La4Sb2AsSe in P2/m | r²SCAN+rVV10 | Sb 5p-band center vs. E_F (occupied states) -2.17 eV | number of 4s electrons per arsenic atom in filled states 1.5 | As 4s-band center vs. E_F (occupied states) -10.46 eV | number of 4p electrons per arsenic atom in filled states 3.8 | As 4p-band center vs. E_F (occupied states) -2.49 eV | number of 4p electrons per selenium atom in filled states 4.6
Y6BiSb3Te2 in C2/m | r²SCAN+rVV10 | Sb 5s-band center vs. E_F (occupied states) -9.89 eV | number of 5p electrons per antimony atom in filled states 3.9 | Sb 5p-band center vs. E_F (occupied states) -2.99 eV | number of 5s electrons per tellurium atom in filled states 1.6 | Te 5s-band center vs. E_F (occupied states) -12.64 eV | number of 5p electrons per tellurium atom in filled states 4.6
Pu3CrLi3S8 in R-3m | r²SCAN | S 3p-band center vs. E_F (occupied states) -2.90 eV
Bi2SnIn2 in C2/m | r²SCAN+rVV10 | Sn 5p-band center vs. E_F (occupied states) -3.01 eV | number of 6s electrons per bismuth atom in filled states 1.9 | Bi 6s-band center vs. E_F (occupied states) -10.77 eV | number of 6p electrons per bismuth atom in filled states 3.0 | Bi 6p-band center vs. E_F (occupied states) -2.84 eV
SnCu3Se3S in Cm | r²SCAN | Se 4p-band center vs. E_F (occupied states) -3.46 eV | number of 3p electrons per sulfur atom in filled states 4.8 | S 3p-band center vs. E_F (occupied states) -4.03 eV
SnLa2SrC in P4/mmm | r²SCAN | Sn 5p-band center vs. E_F (occupied states) -1.31 eV | number of 2p electrons per carbon atom in filled states 3.4 | C 2p-band center vs. E_F (occupied states) -1.43 eV
BaSr2LaSe4 in P2/m | r²SCAN+rVV10 | Se 4p-band center vs. E_F (occupied states) -3.97 eV
Sc4InC2Bi in P-6m2 | r²SCAN | C 2p-band center vs. E_F (occupied states) -2.28 eV | number of 6s electrons per bismuth atom in filled states 1.8 | Bi 6s-band center vs. E_F (occupied states) -11.46 eV | number of 6p electrons per bismuth atom in filled states 3.6 | Bi 6p-band center vs. E_F (occupied states) -3.25 eV
Pu2RhKS4 in Cmcm | r²SCAN | Pu 5f-band center vs. E_F (occupied states) -1.13 eV | number of 3p electrons per sulfur atom in filled states 4.5 | S 3p-band center vs. E_F (occupied states) -3.69 eV
Y6AsP3Se2 in C2/m | r²SCAN | P 3p-band center vs. E_F (occupied states) -3.26 eV | number of 4p electrons per selenium atom in filled states 4.7 | Se 4p-band center vs. E_F (occupied states) -4.66 eV
In3Te in Imm2 | r²SCAN+rVV10 | Te 5p-band center vs. E_F (occupied states) -3.01 eV
Bi2SnCd in Fm-3m | r²SCAN+rVV10 | Bi 6s-band center vs. E_F (occupied states) -10.94 eV | number of 6p electrons per bismuth atom in filled states 3.3 | Bi 6p-band center vs. E_F (occupied states) -2.80 eV
GaSc2C in C2/c | r²SCAN | C 2p-band center vs. E_F (occupied states) -1.78 eV
La2PBr2 in P-3m1 | r²SCAN+rVV10 | Br 4p-band center vs. E_F (occupied states) -4.67 eV
PdY2As2 in P63mc | r²SCAN | As 4p-band center vs. E_F (occupied states) -3.23 eV
Tl4Y3PaTe8 in R-3m | r²SCAN+rVV10 | Pa 5f-band center vs. E_F (occupied states) -0.65 eV | number of 5s electrons per tellurium atom in filled states 1.7 | Te 5s-band center vs. E_F (occupied states) -11.93 eV | number of 5p electrons per tellurium atom in filled states 4.5 | Te 5p-band center vs. E_F (occupied states) -3.43 eV
HgIn4As4Se in R3m | r²SCAN+rVV10 | As 4s-band center vs. E_F (occupied states) -10.70 eV | number of 4p electrons per arsenic atom in filled states 3.8 | As 4p-band center vs. E_F (occupied states) -2.61 eV | number of 4p electrons per selenium atom in filled states 4.9 | Se 4p-band center vs. E_F (occupied states) -2.69 eV
Al2Sr2Ge2P in C2/m | r²SCAN | P 3p-band center vs. E_F (occupied states) -2.51 eV
Pb6Sb2AsI3 in C2/m | r²SCAN+rVV10 | Sb 5p-band center vs. E_F (occupied states) -2.69 eV | number of 4s electrons per arsenic atom in filled states 1.6 | As 4s-band center vs. E_F (occupied states) -11.09 eV | number of 4p electrons per arsenic atom in filled states 3.7 | As 4p-band center vs. E_F (occupied states) -3.02 eV | number of 5p electrons per iodine atom in filled states 5.2
PtSn2Bi2Se2 in C2/m | r²SCAN+rVV10 | Bi 6s-band center vs. E_F (occupied states) -10.85 eV | number of 6p electrons per bismuth atom in filled states 2.8 | Bi 6p-band center vs. E_F (occupied states) -3.18 eV | number of 4p electrons per selenium atom in filled states 4.4 | Se 4p-band center vs. E_F (occupied states) -3.12 eV
In2Sb3 in R-3m | r²SCAN+rVV10 | Sb 5p-band center vs. E_F (occupied states) -3.05 eV
Cd2UBa2As4 in C2/m | r²SCAN+rVV10 | Cd 4d-band center vs. E_F (occupied states) -9.26 eV | number of 4s electrons per arsenic atom in filled states 1.7 | As 4s-band center vs. E_F (occupied states) -10.57 eV | number of 4p electrons per arsenic atom in filled states 4.3 | As 4p-band center vs. E_F (occupied states) -2.40 eV
CaPuTe2 in P-3m1 | r²SCAN+rVV10 | Te 5p-band center vs. E_F (occupied states) -3.54 eV
AuY4C2S in P-6m2 | r²SCAN | S 3p-band center vs. E_F (occupied states) -4.12 eV